## Ag6Sn [R-3m], 119Sn Mössbauer spectrum
r2SCAN results
tin isomer shift referenced to SnO2 or CaSnO3: 2.06 mm/s

## hexagonal MnRhSn [No. 194], tin-119 Mössbauer spectra
r2SCAN results
tin isomer shift referenced to SnO2 or CaSnO3: 1.45 mm/s
ΔEQ(Sn): -1.24 mm/s
principal EFG component Vzz at the Sn site: 14.9 ×10²¹ V/m²
EFG asymmetry (Sn): 0.00

## orthorhombic Sr2MnSnSe5 [No. 36], tin-119 Mössbauer spectra
r2SCAN+rVV10 results
tin isomer shift referenced to SnO2 or CaSnO3: 1.56 mm/s
ΔEQ(Sn): 0.53 mm/s
principal EFG component Vzz at the Sn site: -6.28 ×10²¹ V/m²
EFG asymmetry (Sn): 0.26

## hexagonal Nb4SnB3 [No. 194], tin-119 Mössbauer spectra
r2SCAN results
tin isomer shift referenced to SnO2 or CaSnO3: 1.92 mm/s
ΔEQ(Sn): 2.18 mm/s
principal EFG component Vzz at the Sn site: -26.3 ×10²¹ V/m²
EFG asymmetry (Sn): 0.00

## La5Sn [Cmmm], 119Sn Mössbauer spectrum
r2SCAN results
tin isomer shift referenced to SnO2 or CaSnO3: 1.80 mm/s
ΔEQ(Sn): -0.53 mm/s
principal EFG component Vzz at the Sn site: 6.17 ×10²¹ V/m²
EFG asymmetry (Sn): 0.48

## orthorhombic BaRhIn3Sn [No. 51], tin-119 Mössbauer spectra
r2SCAN results
tin isomer shift referenced to SnO2 or CaSnO3: 2.09 mm/s
ΔEQ(Sn): -0.60 mm/s
principal EFG component Vzz at the Sn site: 7.22 ×10²¹ V/m²
EFG asymmetry (Sn): 0.19

## orthorhombic NH4Sn(HPO4)F [No. 62], tin-119 Mössbauer spectra
r2SCAN+rVV10 results
tin isomer shift referenced to SnO2 or CaSnO3: 3.04 mm/s
ΔEQ(Sn): 2.16 mm/s
principal EFG component Vzz at the Sn site: -26.0 ×10²¹ V/m²
EFG asymmetry (Sn): 0.06

## orthorhombic Y2MgSn2 [No. 71], tin-119 Mössbauer spectra
r2SCAN results
tin isomer shift referenced to SnO2 or CaSnO3: 1.84 mm/s
ΔEQ(Sn): -1.57 mm/s
principal EFG component Vzz at the Sn site: 18.7 ×10²¹ V/m²
EFG asymmetry (Sn): 0.30

## hexagonal LaCu2Sn [No. 194], tin-119 Mössbauer spectra
r2SCAN results
tin isomer shift referenced to SnO2 or CaSnO3: 1.58 mm/s
ΔEQ(Sn): 0.48 mm/s
principal EFG component Vzz at the Sn site: -5.77 ×10²¹ V/m²
EFG asymmetry (Sn): 0.00

## orthorhombic SrIn3Sn [No. 63], tin-119 Mössbauer spectra
r2SCAN results
tin isomer shift referenced to SnO2 or CaSnO3: 2.07 mm/s
ΔEQ(Sn): -0.37 mm/s
principal EFG component Vzz at the Sn site: 4.33 ×10²¹ V/m²
EFG asymmetry (Sn): 0.36

## PbCl2-type SnCl2, tin-119 Mössbauer spectra
r2SCAN+rVV10 results
tin isomer shift referenced to SnO2 or CaSnO3: 4.12 mm/s
ΔEQ(Sn): 0.72 mm/s
principal EFG component Vzz at the Sn site: -8.09 ×10²¹ V/m²
EFG asymmetry (Sn): 0.67

## orthorhombic Mg3In2Sn [No. 65], tin-119 Mössbauer spectra
r2SCAN results
tin isomer shift referenced to SnO2 or CaSnO3: 2.45 mm/s
ΔEQ(Sn): -0.52 mm/s
principal EFG component Vzz at the Sn site: 6.11 ×10²¹ V/m²
EFG asymmetry (Sn): 0.37

## monoclinic Tl2SnF4 [No. 11], tin-119 Mössbauer spectra
r2SCAN results
tin isomer shift referenced to SnO2 or CaSnO3: 3.06 mm/s
ΔEQ(Sn): 2.04 mm/s
principal EFG component Vzz at the Sn site: -24.1 ×10²¹ V/m²
EFG asymmetry (Sn): 0.37

## CsLiSnCl4 [P21/m], 119Sn Mössbauer spectrum
r2SCAN+rVV10 results
tin isomer shift referenced to SnO2 or CaSnO3: 3.76 mm/s
ΔEQ(Sn): 1.14 mm/s
principal EFG component Vzz at the Sn site: -13.8 ×10²¹ V/m²
EFG asymmetry (Sn): 0.02

## orthorhombic Ga4SnO7 [No. 31], tin-119 Mössbauer spectra
r2SCAN results
tin isomer shift referenced to SnO2 or CaSnO3: 3.34 mm/s
ΔEQ(Sn): 1.64 mm/s
principal EFG component Vzz at the Sn site: -19.8 ×10²¹ V/m²
EFG asymmetry (Sn): 0.03

## orthorhombic Sr3Au9Sn2 [No. 71], tin-119 Mössbauer spectra
r2SCAN results
tin isomer shift referenced to SnO2 or CaSnO3: 2.23 mm/s
ΔEQ(Sn): 0.77 mm/s
principal EFG component Vzz at the Sn site: -8.79 ×10²¹ V/m²
EFG asymmetry (Sn): 0.62

## In8Sn2Bi [C2/m], 119Sn Mössbauer spectrum
r2SCAN results
tin isomer shift referenced to SnO2 or CaSnO3: 2.63 mm/s
ΔEQ(Sn): 0.50 mm/s
principal EFG component Vzz at the Sn site: -6.06 ×10²¹ V/m²
EFG asymmetry (Sn): 0.13

## orthorhombic SnTe [No. 63], tin-119 Mössbauer spectra
r2SCAN+rVV10 results
tin isomer shift referenced to SnO2 or CaSnO3: 3.38 mm/s
ΔEQ(Sn): 0.80 mm/s
principal EFG component Vzz at the Sn site: -9.68 ×10²¹ V/m²
EFG asymmetry (Sn): 0.04

## monoclinic Ba4PdSn [No. 15], tin-119 Mössbauer spectra
r2SCAN results
tin isomer shift referenced to SnO2 or CaSnO3: 1.97 mm/s
ΔEQ(Sn): -0.67 mm/s
principal EFG component Vzz at the Sn site: 7.77 ×10²¹ V/m²
EFG asymmetry (Sn): 0.45

## tetragonal LaPd2AlSn [No. 129], tin-119 Mössbauer spectra
r2SCAN results
tin isomer shift referenced to SnO2 or CaSnO3: 1.87 mm/s
ΔEQ(Sn): 1.24 mm/s
principal EFG component Vzz at the Sn site: -15.0 ×10²¹ V/m²
EFG asymmetry (Sn): 0.00

## In7Ga3Sn2 [P2/m], 119Sn Mössbauer spectrum
r2SCAN results
tin isomer shift referenced to SnO2 or CaSnO3: 2.47 mm/s
ΔEQ(Sn): -0.63 mm/s
principal EFG component Vzz at the Sn site: 7.47 ×10²¹ V/m²
EFG asymmetry (Sn): 0.25

## hexagonal La3CoGa3Sn2 [No. 189], tin-119 Mössbauer spectra
r2SCAN results
tin isomer shift referenced to SnO2 or CaSnO3: 2.04 mm/s
ΔEQ(Sn): 1.80 mm/s
principal EFG component Vzz at the Sn site: -21.7 ×10²¹ V/m²
EFG asymmetry (Sn): 0.00

## tetragonal BaSn2Sb2 [No. 139], tin-119 Mössbauer spectra
r2SCAN+rVV10 results
tin isomer shift referenced to SnO2 or CaSnO3: 2.46 mm/s
ΔEQ(Sn): 0.95 mm/s
principal EFG component Vzz at the Sn site: -11.5 ×10²¹ V/m²
EFG asymmetry (Sn): 0.00

## Sc5Sn2Ge2 [Cmce], 119Sn Mössbauer spectrum
r2SCAN results
tin isomer shift referenced to SnO2 or CaSnO3: 1.95 mm/s
ΔEQ(Sn): -1.31 mm/s
principal EFG component Vzz at the Sn site: 15.2 ×10²¹ V/m²
EFG asymmetry (Sn): 0.49

## LiGdPtSn [F-43m], 119Sn Mössbauer spectrum
r2SCAN results
tin isomer shift referenced to SnO2 or CaSnO3: 1.55 mm/s
ΔEQ(Sn): 0.00 mm/s
principal EFG component Vzz at the Sn site: -0.026 ×10²¹ V/m²
EFG asymmetry (Sn): 0.00

## TlMn2SnO6 [P1], 119Sn Mössbauer spectrum
r2SCAN results
tin isomer shift referenced to SnO2 or CaSnO3: 0.30 mm/s
ΔEQ(Sn): -0.53 mm/s
principal EFG component Vzz at the Sn site: 6.27 ×10²¹ V/m²
EFG asymmetry (Sn): 0.30

## tetragonal Ca3Sn2 [No. 127], tin-119 Mössbauer spectra
r2SCAN results
tin isomer shift referenced to SnO2 or CaSnO3: 1.96 mm/s
ΔEQ(Sn): 1.28 mm/s
principal EFG component Vzz at the Sn site: -13.6 ×10²¹ V/m²
EFG asymmetry (Sn): 0.92

## monoclinic Cu2SnS3 [No. 9], tin-119 Mössbauer spectra
r2SCAN results
tin isomer shift referenced to SnO2 or CaSnO3: 1.80 mm/s
ΔEQ(Sn): 0.94 mm/s
principal EFG component Vzz at the Sn site: -10.5 ×10²¹ V/m²
EFG asymmetry (Sn): 0.70

## hexagonal Ti6MnSn2 [No. 189], tin-119 Mössbauer spectra
r2SCAN results
tin isomer shift referenced to SnO2 or CaSnO3: 1.73 mm/s
ΔEQ(Sn): -1.58 mm/s
principal EFG component Vzz at the Sn site: 19.1 ×10²¹ V/m²
EFG asymmetry (Sn): 0.02

## CrSnSeF2 [P4/mmm], 119Sn Mössbauer spectrum
r2SCAN results
tin isomer shift referenced to SnO2 or CaSnO3: 3.81 mm/s
ΔEQ(Sn): -1.80 mm/s
principal EFG component Vzz at the Sn site: 21.7 ×10²¹ V/m²
EFG asymmetry (Sn): 0.00

## La3NiIr2Sn3 [P-62m], 119Sn Mössbauer spectrum
r2SCAN results
tin isomer shift referenced to SnO2 or CaSnO3: 1.84 mm/s
ΔEQ(Sn): -0.74 mm/s
principal EFG component Vzz at the Sn site: 8.76 ×10²¹ V/m²
EFG asymmetry (Sn): 0.32

## hexagonal Sc3RhAl3Sn2 [No. 189], tin-119 Mössbauer spectra
r2SCAN results
tin isomer shift referenced to SnO2 or CaSnO3: 1.71 mm/s
ΔEQ(Sn): 0.83 mm/s
principal EFG component Vzz at the Sn site: -9.96 ×10²¹ V/m²
EFG asymmetry (Sn): 0.00